PdAl4Si (R-3m), Zn substituting for Al (4-fold site), 1 in 16 / DFT (r2SCAN) (remark: doubtful) / substitution energy E$_{sub}$: 0.2 eV
Ni$_{2}$PtSc$_{3}$ (P4/mmm), Zr$_{\mathrm{Sc}}$ (8-fold site), substituted fraction x = 1/12 / r2SCAN+rVV10 (remark: doubtful) / substitution energy E$_{sub}$: 0.2 eV
monoclinic Y$_{2}$O$_{3}$, Se$_{\mathrm{O}}$ (site 5 of 5), substituted fraction x = 1/18 / SevenNet-0+D3(BJ) (machine-learned potential) / substitution energy E$_{sub}$: 4.0 eV
Al$_{2}$Ga$_{3}$P$_{2}$As$_{3}$ (C2), Sn$_{\mathrm{Ga}}$ (next to 3 As and 1 P), substituted fraction x = 1/9 / SevenNet-l3i5 (machine-learned potential) / substitution energy E$_{sub}$: 0.7 eV
In$_{4}$Co$_{2}$La$_{3}$ (P3), Hg$_{\mathrm{In}}$ (next to 3 In and 6 La), substituted fraction x = 1/12 / hybrid DFT (HSE06) (remark: doubtful: it includes the strain energy of another functional's geometry) / substitution energy E$_{sub}$: -0.2 eV
Al$_{3}$Ga$_{3}$N$_{5}$P (Cm), O$_{\mathrm{N}}$ (site 1 of 5), substituted fraction x = 1/15 / mBEEF (remark: doubtful: it includes the strain energy of another functional's geometry) / substitution energy E$_{sub}$: -0.9 eV
TaSr$_{2}$N$_{3}$ (C2/c), As$_{\mathrm{N}}$ (site 1 of 4), substituted fraction x = 1/12 / MACE-MPA-0 (machine-learned potential) / substitution energy E$_{sub}$: 1.8 eV
CdZn5SSe5 (P3m1), Ga substituting for Zn (site 1 of 5), 1 in 15 / hybrid DFT (HSE06) (remark: doubtful: it includes the strain energy of another functional's geometry) / substitution energy E$_{sub}$: 1.7 eV
Al$_{2}$CuIr (Fm-3m), Ga$_{\mathrm{Al}}$, substituted fraction x = 1/16 / AM05 (remark: doubtful: it includes the strain energy of another functional's geometry) / substitution energy E$_{sub}$: 0.7 eV
AgLaSrSe$_{3}$ (C2/m), Y$_{\mathrm{La}}$, substituted fraction x = 1/6 / DFT-PBEsol / substitution energy E$_{sub}$: 0.1 eV
GaZr$_{4}$PN$_{2}$ (P-6m2), C$_{\mathrm{N}}$, substituted fraction x = 1/8 / r2SCAN+D3(BJ)-ATM / substitution energy E$_{sub}$: 1.4 eV
Sc5InAl2 (I4/mcm), Lu substituting for Sc (6-fold site), 1 in 20 / DFT-PBEsol / substitution energy E$_{sub}$: 0.2 eV
RbAgZnSe2 (C2/m), Ni substituting for Ag, 1 in 6 / hybrid DFT (HSE06) (remark: doubtful: it includes the strain energy of another functional's geometry) / substitution energy E$_{sub}$: 0.0 eV
A15 Nb$_{3}$Ge, Cd$_{\mathrm{Nb}}$, substituted fraction x = 1/24 / DFT (r2SCAN) / substitution energy E$_{sub}$: 0.9 eV
Al4Zr2C5 (R-3m), Ru substituting for Zr, 1 in 8 / DFT-PBEsol / substitution energy E$_{sub}$: 4.0 eV
AlInB$_{4}$N$_{6}$ (P3m1), Zn$_{\mathrm{Al}}$, substituted fraction x = 1/4 / PET-OMat-S (machine-learned potential) / substitution energy E$_{sub}$: 3.4 eV
Cd3SbBr3 (Pm), Hg substituting for Cd (site 1 of 3), 1 in 12 / TM (remark: doubtful: it includes the strain energy of another functional's geometry) / substitution energy E$_{sub}$: 0.3 eV
AlB2-type TiB$_{2}$, Al$_{\mathrm{Ti}}$, substituted fraction x = 1/8 / DFT (LDA) (remark: doubtful: it includes the strain energy of another functional's geometry) / substitution energy E$_{sub}$: 3.6 eV
Al$_{6}$P$_{5}$Sb (C2), S$_{\mathrm{Sb}}$, substituted fraction x = 1/4 / PET-OMAD-S (machine-learned potential) / substitution energy E$_{sub}$: -1.9 eV
CoCrO4 (C2/c), Nb substituting for Cr, 1 in 6 / r2SCAN+rVV10 (remark: doubtful: it includes the strain energy of another functional's geometry) / substitution energy E$_{sub}$: -1.8 eV
In$_{2}$Si$_{2}$O$_{7}$ (Fd-3m), Ge$_{\mathrm{Si}}$, substituted fraction x = 1/8 / DFT (r2SCAN) / substitution energy E$_{sub}$: 3.1 eV
V$_{8}$Ti$_{3}$Zr (P3m1), Cr$_{\mathrm{V}}$ (site 1 of 4), substituted fraction x = 1/24 / r2SCAN+rVV10 / substitution energy E$_{sub}$: -0.1 eV
SbAsTe$_{3}$ (Pnma), I$_{\mathrm{Te}}$ (next to 1 As and 2 Sb), substituted fraction x = 1/24 / SevenNet-0+D3(BJ) (machine-learned potential) / substitution energy E$_{sub}$: -0.6 eV
rhombohedral BiBaO$_{3}$, Sn$_{\mathrm{Bi}}$ (site 1 of 2), substituted fraction x = 1/6 / DFT (r2SCAN) / substitution energy E$_{sub}$: -2.0 eV